Simulation summary

Sn in Ag at 400 °C and −1.5 GPa; PBEsol (remark: positive pressure is hydrostatic tension); exchange barrier: 0.511 eV; solute's relaxation volume: 4.71 Å³
dilute Tl in Cu (450 °C, −0.5 GPa); PBEsol (remark: positive pressure is hydrostatic tension); exchange barrier: 0.296 eV; solute's relaxation volume: 11.5 Å³; attempt frequency: 2.31 THz
Zr in Al at 520 °C and +0.5 GPa; VASP (PBE) (remark: positive pressure is hydrostatic tension); exchange barrier: 1.02 eV; attempt frequency: 5.18 THz; activation energy of the solute's diffusion: 1.73 eV; log10 of the solute's D in cm²/s: -12.61
dilute solid solution of magnesium in aluminum at 245 °C; PBEsol; exchange barrier: 0.441 eV; solute's relaxation volume: 4.80 Å³; attempt frequency: 5.43 THz